## AgZn2Ga [R3m]
r2SCAN+SOC results
formation energy per atom: 0.03 eV/atom

## Sc2SSe2 [Immm]
TASK results
hole effective mass mh* harmonically averaged over directions: 0.373 m₀

## Pt3CuAl2 [P3m1], under biaxial strain of +1.2% in the (0001) plane
WC results
atomic volume: 14.8 Å³/atom

## ZnSiBi2 [I-42d]
HSE06 results
remark: without LO-TO splitting
ω_max(Γ): 313 1/cm